Relaxed structures from a DFT study of SiH3SiHSiH3 adsorbed on Si-terminated CoSi2(111) precovered with 2.7 Me-amd per nm²

They can include metastable forms and reference structures, such as a clean host or a free molecule. Learned potentials proposed many of the starting structures, and made any amorphous part.

A slab (C16Co48H43N8Si99), relaxed in rev-vdW-DF2 with the first 72 atoms held:
214
Lattice="13.1029 0 0 -6.5515 11.3475 0 0 0 30" pbc="T T F"
Si 4.368 0 6
Si 10.919 0 6
Si 1.092 1.891 6
Si 7.643 1.891 6
Si -2.184 3.783 6
Si 4.368 3.783 6
Si 1.092 5.674 6
Si 7.643 5.674 6
Si -2.184 7.565 6
Si 4.368 7.565 6
Si -5.46 9.456 6
Si 1.092 9.456 6
Co 2.184 0 6.772
Co 8.735 0 6.772
Co -1.092 1.891 6.772
Co 5.46 1.891 6.772
Co 2.184 3.783 6.772
Co 8.735 3.783 6.772
Co -1.092 5.674 6.772
Co 5.459 5.674 6.772
Co -4.368 7.565 6.772
Co 2.184 7.565 6.772
Co -1.092 9.456 6.772
Co 5.459 9.456 6.772
Si 0 0 7.544
Si 6.551 0 7.544
Si 3.276 1.891 7.544
Si 9.827 1.891 7.544
Si 0 3.783 7.544
Si 6.551 3.783 7.544
Si -3.276 5.674 7.544
Si 3.276 5.674 7.544
Si 0 7.565 7.544
Si 6.551 7.565 7.544
Si -3.276 9.456 7.544
Si 3.276 9.456 7.544
Si 2.184 0 9.088
Si 8.735 0 9.088
Si -1.092 1.891 9.088
Si 5.46 1.891 9.088
Si 2.184 3.783 9.088
Si 8.735 3.783 9.088
Si -1.092 5.674 9.088
Si 5.459 5.674 9.088
Si -4.368 7.565 9.088
Si 2.184 7.565 9.088
Si -1.092 9.456 9.088
Si 5.459 9.456 9.088
Co 0 0 9.861
Co 6.551 0 9.861
Co 3.276 1.891 9.861
Co 9.827 1.891 9.861
Co 0 3.783 9.861
Co 6.551 3.783 9.861
Co -3.276 5.674 9.861
Co 3.276 5.674 9.861
Co 0 7.565 9.861
Co 6.551 7.565 9.861
Co -3.276 9.456 9.861
Co 3.276 9.456 9.861
Si 4.368 0 10.633
Si 10.919 0 10.633
Si 1.092 1.891 10.633
Si 7.643 1.891 10.633
Si -2.184 3.783 10.633
Si 4.368 3.783 10.633
Si 1.092 5.674 10.633
Si 7.643 5.674 10.633
Si -2.184 7.565 10.633
Si 4.368 7.565 10.633
Si -5.46 9.456 10.633
Si 1.092 9.456 10.633
Si -0.002 0.026 12.175
Si 6.575 0.012 12.171
Si 3.269 1.881 12.175
Si 9.849 1.871 12.178
Si -0.02 3.775 12.17
Si 6.527 3.781 12.174
Si -3.259 5.673 12.166
Si 3.286 5.695 12.172
Si 6.558 7.545 12.174
Si 0.029 7.557 12.172
Si -3.296 9.459 12.168
Si 3.273 9.469 12.183
Co 7.665 1.916 12.93
Co 4.324 3.782 12.949
Co 7.664 5.641 12.935
Co -2.162 7.594 12.94
Co 7.605 9.463 12.927
Co -2.162 11.326 12.925
Co 1.088 1.915 12.963
Co 10.897 3.763 12.986
Co 1.113 5.642 12.957
Co 4.383 7.589 12.968
Co 1.087 9.462 12.971
Co 4.396 11.337 12.992
Si 2.191 -0.001 13.649
Si -1.09 5.675 13.598
Si 5.461 5.67 13.647
Si -4.36 7.563 13.63
Si 8.745 0.008 13.704
Si 5.463 1.895 13.656
Si 2.195 7.563 13.674
Si -1.072 9.464 13.749
Si -1.091 1.894 13.76
Si 2.167 3.781 13.786
Si 8.735 3.779 13.775
Si 5.453 9.453 13.791
Si 1.09 1.922 15.245
Si 7.636 1.915 15.208
Si 4.283 3.81 15.241
Si 7.69 5.643 15.222
Si 7.6 9.447 15.199
Si -2.132 11.313 15.2
Si 10.864 3.792 15.286
Si 1.118 5.647 15.273
Si 4.37 7.617 15.299
Si -2.162 7.653 15.25
Si 1.063 9.468 15.292
Si 4.381 11.302 15.295
Co -1.116 5.737 15.833
Co 2.206 -0.001 15.938
Co 5.462 1.906 15.948
Co 5.461 5.697 15.913
Co 2.173 7.548 15.949
Co -4.362 7.603 15.898
Co 8.747 0.02 16.007
Co -1.071 1.882 16.138
Co 2.129 3.74 16.283
Co 8.705 3.767 16.279
Co -1.098 9.517 16.292
Co 5.487 9.453 16.338
Si 0.105 0.016 16.521
Si 3.35 1.808 16.526
Si 6.425 3.817 16.525
Si 9.816 1.871 16.607
Si -0.109 3.874 16.598
Si -3.263 5.743 16.637
Si 0.013 7.541 16.626
Si 6.631 7.456 16.569
Si -3.337 9.462 16.586
Si 6.599 0.082 16.663
Si 3.298 5.678 16.717
Si 3.223 9.428 16.731
N 11.228 2.01 18.092
H 10.773 0.002 18.213
H 0.943 1.742 18.284
N 2.278 3.36 18.301
N 8.424 3.785 18.296
H -5.365 9.431 18.332
H 7.725 1.81 18.404
N -0.637 3.969 18.372
N 9.587 5.755 18.448
N 5.641 9.316 18.367
N 3.486 5.317 18.516
N 3.353 9.269 18.55
Si -1.524 9.941 18.544
H 0.611 5.625 18.63
H 1.284 9.266 18.627
H 4.727 6.966 18.678
H -2.271 7.386 18.663
C 11.034 0.8 18.904
C -1.478 3.081 18.862
H -3.02 9.768 18.89
C 1.634 2.23 18.982
C 7.728 2.724 19.015
C 8.773 4.845 19.008
C 2.976 4.196 19.061
C 4.562 9.258 19.138
C 6.922 9.398 19.064
H 4.643 1.886 19.245
H 6.674 2.978 19.223
C -0.133 5.057 19.204
C -3.118 6.929 19.196
H 2.363 1.464 19.299
C 4.342 6.171 19.322
H -3.917 7.684 19.253
C 2.13 9.283 19.33
H 11.964 0.545 19.439
H -0.934 5.75 19.485
H 10.204 0.892 19.625
H 5.22 5.622 19.707
H 7.094 8.524 19.719
H 6.997 10.309 19.689
Si 5.109 0.588 19.818
H 1.064 2.554 19.868
H 8.214 2.481 19.976
H 2.043 8.392 19.974
H 2.042 10.191 19.951
H 0.337 4.665 20.12
H 3.794 6.613 20.171
H -2.794 6.674 20.217
C 11.201 3.179 20.3
H 6.482 0.822 20.377
C 8.255 5.101 20.402
H 10.213 2.736 20.461
C 3.201 3.972 20.535
H 7.943 6.152 20.484
H -0.185 7.511 20.47
H -1.922 4.223 20.632
H 7.395 4.466 20.636
Si -0.852 8.849 20.575
C 4.681 9.226 20.64
H 4.271 4.057 20.773
H -1.187 2.641 20.949
H 2.869 2.986 20.868
H 4.247 0.328 21.032
H 5.347 8.413 20.964
H 5.128 10.163 21.011
H 2.678 4.744 21.125
H 3.712 9.096 21.129
H 9.022 4.932 21.176
H -2.057 8.647 21.447
H 0.091 9.687 21.389

A slab (C16Co48H43N8Si99), relaxed in rev-vdW-DF2 with the first 72 atoms held:
214
Lattice="13.1029 0 0 -6.5515 11.3475 0 0 0 30" pbc="T T F"
Si 4.368 0 6
Si 10.919 0 6
Si 1.092 1.891 6
Si 7.643 1.891 6
Si -2.184 3.783 6
Si 4.368 3.783 6
Si 1.092 5.674 6
Si 7.643 5.674 6
Si -2.184 7.565 6
Si 4.368 7.565 6
Si -5.46 9.456 6
Si 1.092 9.456 6
Co 2.184 0 6.772
Co 8.735 0 6.772
Co -1.092 1.891 6.772
Co 5.46 1.891 6.772
Co 2.184 3.783 6.772
Co 8.735 3.783 6.772
Co -1.092 5.674 6.772
Co 5.459 5.674 6.772
Co -4.368 7.565 6.772
Co 2.184 7.565 6.772
Co -1.092 9.456 6.772
Co 5.459 9.456 6.772
Si 0 0 7.544
Si 6.551 0 7.544
Si 3.276 1.891 7.544
Si 9.827 1.891 7.544
Si 0 3.783 7.544
Si 6.551 3.783 7.544
Si -3.276 5.674 7.544
Si 3.276 5.674 7.544
Si 0 7.565 7.544
Si 6.551 7.565 7.544
Si -3.276 9.456 7.544
Si 3.276 9.456 7.544
Si 2.184 0 9.088
Si 8.735 0 9.088
Si -1.092 1.891 9.088
Si 5.46 1.891 9.088
Si 2.184 3.783 9.088
Si 8.735 3.783 9.088
Si -1.092 5.674 9.088
Si 5.459 5.674 9.088
Si -4.368 7.565 9.088
Si 2.184 7.565 9.088
Si -1.092 9.456 9.088
Si 5.459 9.456 9.088
Co 0 0 9.861
Co 6.551 0 9.861
Co 3.276 1.891 9.861
Co 9.827 1.891 9.861
Co 0 3.783 9.861
Co 6.551 3.783 9.861
Co -3.276 5.674 9.861
Co 3.276 5.674 9.861
Co 0 7.565 9.861
Co 6.551 7.565 9.861
Co -3.276 9.456 9.861
Co 3.276 9.456 9.861
Si 4.368 0 10.633
Si 10.919 0 10.633
Si 1.092 1.891 10.633
Si 7.643 1.891 10.633
Si -2.184 3.783 10.633
Si 4.368 3.783 10.633
Si 1.092 5.674 10.633
Si 7.643 5.674 10.633
Si -2.184 7.565 10.633
Si 4.368 7.565 10.633
Si -5.46 9.456 10.633
Si 1.092 9.456 10.633
Si 6.558 0.01 12.141
Si 3.269 1.889 12.136
Si 3.273 5.687 12.139
Si 9.822 1.849 12.166
Si -0.042 3.844 12.162
Si 6.59 3.769 12.157
Si -3.26 5.728 12.184
Si -0.038 7.551 12.153
Si 6.618 7.563 12.193
Si -3.308 9.423 12.182
Si 3.341 9.491 12.172
Si 6.56 11.321 12.185
Co 4.356 0.032 12.941
Co 7.665 1.875 12.942
Co 4.404 3.797 12.9
Co 10.85 3.799 12.941
Co 4.427 7.563 12.88
Co 1.125 9.475 12.887
Co 1.106 1.952 12.994
Co 7.688 5.647 12.959
Co 1.065 5.737 13.063
Co -2.173 7.581 13.141
Co 7.645 9.44 13.109
Co 4.398 11.344 13.115
Si -1.095 1.951 13.504
Si 2.22 3.836 13.457
Si 2.245 7.61 13.487
Si -1.061 9.508 13.479
Si 2.186 0.014 13.621
Si 5.474 1.887 13.573
Si 5.492 5.666 13.586
Si 2.155 11.321 13.674
Si 8.682 3.726 13.757
Si -1.149 5.602 13.77
Si 8.702 7.507 13.817
Si 5.435 9.377 13.795
Si 4.129 3.429 15.146
Si 7.467 1.609 15.245
Si 4.249 7.272 15.193
Si 0.95 9.062 15.182
Si -2.376 10.966 15.246
Si 0.794 1.428 15.25
Si 10.667 3.494 15.283
Si 7.518 5.437 15.273
Si 0.795 5.251 15.367
Si -2.397 7.127 15.434
Si 4.056 10.866 15.392
Si 7.406 9.125 15.46
Co 11.653 1.458 15.635
Co 1.859 3.33 15.571
Co 2.039 7.068 15.637
Co -1.252 8.986 15.609
Co 5.243 1.53 15.822
Co 5.267 5.313 15.827
Co -4.544 11.003 15.893
Co 1.868 10.981 15.95
Co -1.293 5.256 16.121
Co 5.198 9.104 16.134
Co 8.498 3.494 16.246
Co 8.554 7.277 16.154
Si 6.267 3.435 16.479
Si 3.043 5.117 16.512
Si 9.577 1.512 16.567
Si 3.049 1.694 16.585
Si -0.279 3.18 16.636
Si -0.042 7.253 16.642
Si -0.367 10.839 16.645
Si 6.318 7.178 16.699
Si 2.879 8.935 16.704
Si -3.277 9.178 16.715
Si 6.29 11.122 16.714
Si 9.651 5.38 16.854
N 3.301 4.685 18.312
N 3.117 2.3 18.385
N -0.094 2.685 18.447
H 3.819 6.711 18.365
N 12.927 0.297 18.516
Si 8.021 3.58 18.495
N 0.335 7.532 18.481
N 2.344 8.832 18.509
N -2.773 9.359 18.534
N -0.765 10.658 18.487
H 2.937 0.25 18.642
H 7.517 0.466 18.587
H 0.415 4.694 18.583
H -1.508 6.562 18.697
H 3.869 10.23 18.688
H -4.54 8.276 18.775
H 6.619 9.586 18.781
H 6.715 2.882 18.916
C 3.313 3.503 18.956
C -0.185 1.512 19.101
C 3.731 5.871 19.067
C 1.363 8.139 19.113
C -1.75 10.002 19.134
C 6.77 0.056 19.284
C 3.148 1.134 19.261
C 0.094 3.889 19.259
C -0.717 6.973 19.34
C 3.314 9.546 19.345
C -3.719 8.647 19.403
C 6.532 10.487 19.406
H 4.716 5.725 19.533
H 6.95 6.638 19.488
H 10.033 1.233 19.637
H 4.134 1.026 19.733
H -0.848 4.2 19.735
H 6.317 0.9 19.829
H 2.998 6.144 19.842
H 4.045 8.856 19.803
H -3.258 7.765 19.872
H 2.38 1.177 20.047
H 0.871 3.751 20.028
Si 7.681 5.412 19.953
H -0.351 6.159 19.978
H -1.141 7.736 19.997
H -5.669 10.585 20.027
H 0.76 10.761 19.995
Si 9.344 2.478 20.113
H 2.83 10.147 20.13
H 5.671 10.344 20.074
H -4.132 9.288 20.195
C 3.643 3.543 20.434
C -0.277 1.542 20.614
H 4.741 3.551 20.56
H 8.965 5.884 20.574
C 1.403 8.03 20.625
H 10.415 3.376 20.663
C -1.784 10.047 20.654
H 3.256 4.448 20.915
H 12.141 0.765 20.97
H -0.652 2.499 20.98
H 3.254 2.681 20.98
H 1.099 7.027 20.951
H 2.401 8.224 21.023
H -2.654 10.631 20.995
H 0.7 1.354 21.09
H 6.874 4.882 21.116
H 0.707 8.738 21.102
H -1.908 9.049 21.092
H -0.893 10.504 21.087
H 8.529 2.063 21.311

A slab (C16Co48H43N8Si99), relaxed in rev-vdW-DF2 with the first 72 atoms held:
214
Lattice="13.1029 0 0 -6.5515 11.3475 0 0 0 30" pbc="T T F"
Si 4.368 0 6
Si 10.919 0 6
Si 1.092 1.891 6
Si 7.643 1.891 6
Si -2.184 3.783 6
Si 4.368 3.783 6
Si 1.092 5.674 6
Si 7.643 5.674 6
Si -2.184 7.565 6
Si 4.368 7.565 6
Si -5.46 9.456 6
Si 1.092 9.456 6
Co 2.184 0 6.772
Co 8.735 0 6.772
Co -1.092 1.891 6.772
Co 5.46 1.891 6.772
Co 2.184 3.783 6.772
Co 8.735 3.783 6.772
Co -1.092 5.674 6.772
Co 5.459 5.674 6.772
Co -4.368 7.565 6.772
Co 2.184 7.565 6.772
Co -1.092 9.456 6.772
Co 5.459 9.456 6.772
Si 0 0 7.544
Si 6.551 0 7.544
Si 3.276 1.891 7.544
Si 9.827 1.891 7.544
Si 0 3.783 7.544
Si 6.551 3.783 7.544
Si -3.276 5.674 7.544
Si 3.276 5.674 7.544
Si 0 7.565 7.544
Si 6.551 7.565 7.544
Si -3.276 9.456 7.544
Si 3.276 9.456 7.544
Si 2.184 0 9.088
Si 8.735 0 9.088
Si -1.092 1.891 9.088
Si 5.46 1.891 9.088
Si 2.184 3.783 9.088
Si 8.735 3.783 9.088
Si -1.092 5.674 9.088
Si 5.459 5.674 9.088
Si -4.368 7.565 9.088
Si 2.184 7.565 9.088
Si -1.092 9.456 9.088
Si 5.459 9.456 9.088
Co 0 0 9.861
Co 6.551 0 9.861
Co 3.276 1.891 9.861
Co 9.827 1.891 9.861
Co 0 3.783 9.861
Co 6.551 3.783 9.861
Co -3.276 5.674 9.861
Co 3.276 5.674 9.861
Co 0 7.565 9.861
Co 6.551 7.565 9.861
Co -3.276 9.456 9.861
Co 3.276 9.456 9.861
Si 4.368 0 10.633
Si 10.919 0 10.633
Si 1.092 1.891 10.633
Si 7.643 1.891 10.633
Si -2.184 3.783 10.633
Si 4.368 3.783 10.633
Si 1.092 5.674 10.633
Si 7.643 5.674 10.633
Si -2.184 7.565 10.633
Si 4.368 7.565 10.633
Si -5.46 9.456 10.633
Si 1.092 9.456 10.633
Si 6.559 0.012 12.141
Si 3.27 1.89 12.136
Si 3.275 5.69 12.139
Si 9.824 1.852 12.166
Si -0.04 3.846 12.162
Si 6.591 3.772 12.158
Si -3.258 5.73 12.184
Si -0.037 7.554 12.152
Si 6.619 7.566 12.193
Si -3.306 9.425 12.182
Si 3.343 9.493 12.172
Si 6.562 11.323 12.185
Co 4.358 0.034 12.941
Co 7.667 1.879 12.941
Co 4.405 3.799 12.899
Co 10.852 3.802 12.941
Co 4.429 7.566 12.88
Co 1.126 9.479 12.887
Co 1.109 1.954 12.995
Co 7.69 5.651 12.959
Co 10.952 0 13.114
Co 1.067 5.74 13.062
Co -2.171 7.584 13.14
Co 7.647 9.443 13.109
Si -1.093 1.954 13.505
Si 2.222 3.839 13.457
Si 2.247 7.614 13.486
Si -1.059 9.511 13.479
Si 2.188 0.016 13.623
Si 5.476 1.889 13.574
Si 5.494 5.669 13.586
Si 2.157 11.326 13.673
Si 8.685 3.729 13.757
Si -1.146 5.605 13.77
Si 8.705 7.51 13.817
Si 5.438 9.38 13.795
Si 4.135 3.436 15.147
Si 7.472 1.618 15.244
Si 4.253 7.279 15.193
Si 0.954 9.068 15.182
Si -2.371 10.974 15.247
Si 0.799 1.435 15.251
Si 10.671 3.501 15.284
Si 7.523 5.443 15.273
Si 0.799 5.258 15.366
Si -2.392 7.133 15.433
Si 4.06 10.873 15.391
Si 7.412 9.133 15.461
Co 11.658 1.465 15.638
Co 1.864 3.337 15.571
Co 2.043 7.075 15.637
Co -1.248 8.992 15.611
Co 5.249 1.537 15.825
Co 5.272 5.319 15.828
Co -4.537 11.012 15.897
Co 1.871 10.989 15.948
Co -1.288 5.263 16.122
Co 5.203 9.111 16.133
Co 8.503 3.502 16.247
Co 8.559 7.284 16.153
Si 6.272 3.442 16.482
Si 3.048 5.125 16.511
Si 9.58 1.519 16.565
Si 3.054 1.704 16.588
Si -0.272 3.188 16.635
Si -0.036 7.261 16.645
Si -0.362 10.847 16.646
Si 6.323 7.187 16.698
Si 2.885 8.944 16.7
Si -3.273 9.185 16.716
Si 6.296 11.13 16.716
Si 9.656 5.387 16.855
N 3.307 4.702 18.311
N 3.129 2.316 18.386
N -0.082 2.696 18.446
H 3.828 6.728 18.357
N -0.165 0.307 18.518
Si 8.029 3.593 18.497
N 0.347 7.544 18.483
N 2.353 8.849 18.505
N -2.766 9.364 18.535
N -0.759 10.665 18.488
H 2.967 0.266 18.65
H 7.532 0.461 18.589
H 0.434 4.703 18.577
H -1.487 6.558 18.705
H 3.878 10.25 18.677
H -4.527 8.27 18.775
H 6.629 9.597 18.785
H 6.734 2.882 18.924
C 3.322 3.521 18.957
C -0.171 1.523 19.102
C 3.738 5.891 19.062
C 1.374 8.156 19.112
C -1.745 10.011 19.135
C 6.779 0.061 19.285
C 3.169 1.153 19.266
C 0.113 3.9 19.255
C -0.699 6.981 19.346
C 3.323 9.568 19.338
C -3.709 8.648 19.404
C 6.544 10.499 19.408
H 4.722 5.745 19.531
H 6.941 6.648 19.477
H 10.066 1.267 19.633
H 4.154 1.056 19.742
H -0.825 4.215 19.736
H 6.328 0.912 19.821
H 3.004 6.168 19.834
H 4.054 8.881 19.799
H -3.243 7.77 19.875
H 0.893 3.762 20.021
Si 7.667 5.424 19.952
H -0.326 6.173 19.988
H -1.131 7.744 19.998
H -5.656 10.598 20.028
H 0.759 10.766 20.003
H 2.398 1.191 20.05
Si 9.37 2.508 20.11
H 2.839 10.174 20.119
H 5.684 10.357 20.078
H -4.129 9.287 20.194
C 3.652 3.556 20.435
C -0.258 1.556 20.615
H 4.747 3.486 20.564
H 8.944 5.898 20.589
C 1.414 8.053 20.625
H 10.438 3.415 20.652
C -1.785 10.062 20.654
H 3.328 4.488 20.907
H 12.162 0.779 20.975
H -0.634 2.514 20.979
H 3.2 2.728 20.986
H 1.124 7.047 20.954
H 2.409 8.262 21.024
H -2.669 10.626 20.988
H 0.72 1.37 21.089
H 6.847 4.894 21.106
H 0.707 8.754 21.098
H -1.888 9.062 21.096
H -0.907 10.541 21.088
H 8.565 2.087 21.313

A slab (C16Co48H43N8Si99), relaxed in rev-vdW-DF2 with the first 72 atoms held:
214
Lattice="13.1029 0 0 -6.5515 11.3475 0 0 0 30" pbc="T T F"
Si 4.368 0 6
Si 10.919 0 6
Si 1.092 1.891 6
Si 7.643 1.891 6
Si -2.184 3.783 6
Si 4.368 3.783 6
Si 1.092 5.674 6
Si 7.643 5.674 6
Si -2.184 7.565 6
Si 4.368 7.565 6
Si -5.46 9.456 6
Si 1.092 9.456 6
Co 2.184 0 6.772
Co 8.735 0 6.772
Co -1.092 1.891 6.772
Co 5.46 1.891 6.772
Co 2.184 3.783 6.772
Co 8.735 3.783 6.772
Co -1.092 5.674 6.772
Co 5.459 5.674 6.772
Co -4.368 7.565 6.772
Co 2.184 7.565 6.772
Co -1.092 9.456 6.772
Co 5.459 9.456 6.772
Si 0 0 7.544
Si 6.551 0 7.544
Si 3.276 1.891 7.544
Si 9.827 1.891 7.544
Si 0 3.783 7.544
Si 6.551 3.783 7.544
Si -3.276 5.674 7.544
Si 3.276 5.674 7.544
Si 0 7.565 7.544
Si 6.551 7.565 7.544
Si -3.276 9.456 7.544
Si 3.276 9.456 7.544
Si 2.184 0 9.088
Si 8.735 0 9.088
Si -1.092 1.891 9.088
Si 5.46 1.891 9.088
Si 2.184 3.783 9.088
Si 8.735 3.783 9.088
Si -1.092 5.674 9.088
Si 5.459 5.674 9.088
Si -4.368 7.565 9.088
Si 2.184 7.565 9.088
Si -1.092 9.456 9.088
Si 5.459 9.456 9.088
Co 0 0 9.861
Co 6.551 0 9.861
Co 3.276 1.891 9.861
Co 9.827 1.891 9.861
Co 0 3.783 9.861
Co 6.551 3.783 9.861
Co -3.276 5.674 9.861
Co 3.276 5.674 9.861
Co 0 7.565 9.861
Co 6.551 7.565 9.861
Co -3.276 9.456 9.861
Co 3.276 9.456 9.861
Si 4.368 0 10.633
Si 10.919 0 10.633
Si 1.092 1.891 10.633
Si 7.643 1.891 10.633
Si -2.184 3.783 10.633
Si 4.368 3.783 10.633
Si 1.092 5.674 10.633
Si 7.643 5.674 10.633
Si -2.184 7.565 10.633
Si 4.368 7.565 10.633
Si -5.46 9.456 10.633
Si 1.092 9.456 10.633
Si 0 0.04 12.169
Si 6.551 0.012 12.173
Si 3.278 1.918 12.162
Si 9.847 1.906 12.192
Si 0.024 3.837 12.187
Si 6.507 3.763 12.171
Si 3.243 5.639 12.18
Si -3.268 5.659 12.181
Si -0.019 7.525 12.183
Si 6.568 7.557 12.167
Si -3.26 9.415 12.166
Si 3.277 9.484 12.154
Co 7.648 1.885 12.939
Co 7.636 5.648 12.914
Co 4.388 7.564 12.885
Co -5.461 9.46 12.926
Co 1.063 9.468 12.915
Co -2.178 11.346 12.896
Co 10.922 0.002 12.964
Co 1.105 1.968 12.985
Co -2.144 3.802 12.962
Co -2.181 7.521 13.02
Co 4.32 3.783 13.069
Co 1.084 5.674 13.19
Si 2.186 0.012 13.515
Si 2.229 7.62 13.494
Si 5.457 5.681 13.634
Si -1.083 1.884 13.718
Si 5.459 1.874 13.671
Si 8.743 3.768 13.657
Si 8.71 7.545 13.658
Si -1.116 9.448 13.666
Si 5.459 9.448 13.651
Si 2.183 11.329 13.701
Si 2.185 3.788 13.918
Si -1.117 5.652 13.879
Si 7.582 5.588 15.202
Si 4.316 7.521 15.172
Si 0.973 9.438 15.233
Si 7.605 9.409 15.233
Si -2.173 11.326 15.199
Si 7.646 1.818 15.252
Si 1.11 1.899 15.311
Si 10.906 3.722 15.267
Si 4.34 11.276 15.291
Si 4.278 3.717 15.432
Si -2.218 7.468 15.357
Si 0.986 5.519 15.51
Co 2.193 -0.001 15.725
Co 2.025 7.487 15.691
Co 5.472 1.837 15.94
Co 8.739 3.701 15.941
Co 5.403 5.611 15.906
Co 8.679 7.496 15.935
Co 5.419 9.387 15.941
Co 12.026 1.789 16.027
Co -1.231 9.414 15.971
Co 2.161 11.234 16.015
Co -1.184 5.574 16.424
Co 2.175 3.739 16.545
Si 9.81 1.797 16.628
Si 9.628 5.621 16.602
Si 6.508 7.487 16.55
Si 3.183 9.227 16.606
Si -0.035 11.283 16.612
Si 3.306 1.736 16.697
Si -0.096 3.606 16.7
Si 6.567 3.736 16.694
Si 3.248 5.882 16.711
Si -0.049 7.568 16.691
Si -3.491 9.497 16.69
Si -6.459 11.234 16.677
N -1.364 5.635 18.428
N 3.622 6.468 18.45
N 3.435 8.849 18.419
H -2.03 11.215 18.442
N 3.37 1.607 18.52
N 2.155 3.556 18.547
H 10.889 3.713 18.486
H 4.417 4.545 18.547
N -0.138 7.584 18.527
N -4.202 9.476 18.461
H 3.651 10.922 18.509
N -5.991 11.073 18.485
H 0.907 9.386 18.572
H -0.228 1.64 18.739
H 1.173 5.387 18.714
H -2.57 8.214 18.658
Si 6.898 3.411 19.033
C 3.606 7.679 19.047
C -2.08 4.581 19.145
C -0.866 6.625 19.149
C -5.176 10.166 19.076
C 4.162 0.586 19.192
C 2.737 2.572 19.217
C 4.358 5.433 19.18
C 3.646 10.07 19.204
C 1.396 4.518 19.336
C -3.405 8.559 19.281
C 0.349 8.744 19.264
C -0.036 0.751 19.36
H 5.381 5.784 19.368
H 10.02 4.918 19.453
H 7.691 0.336 19.649
H -3.981 7.675 19.595
H 5.041 1.022 19.695
H 5.6 3.048 19.724
H 0.445 4.076 19.681
H -0.477 9.354 19.673
H 4.609 10.03 19.73
H 12.1 0.45 19.791
H 9.663 1.756 19.759
H 3.569 0.028 19.931
H 7.461 6.527 19.91
H 2.836 10.244 19.929
Si 8.184 1.705 19.987
H -1.546 4.243 20.051
H 3.9 5.147 20.137
H 1.021 8.453 20.089
H 0.648 1.024 20.174
H 1.942 4.873 20.227
H -2.988 9.061 20.171
Si 7.464 5.163 20.537
C 3.895 7.715 20.532
C -5.408 9.878 20.546
C -1.063 6.683 20.643
C 2.737 2.525 20.725
H 4.984 7.766 20.717
H 7.709 8.793 20.719
H -2.075 6.361 20.92
H 6.726 10.263 20.879
H 3.525 6.814 21.031
H -0.899 7.69 21.038
H 3.434 8.584 21.011
H 2.945 1.517 21.098
H 1.776 2.854 21.14
H 3.523 3.186 21.128
H 8.783 5.025 21.242
H -0.355 6.005 21.151
H -4.629 10.317 21.192
H 7.987 1.86 21.475
H 6.438 5.223 21.635
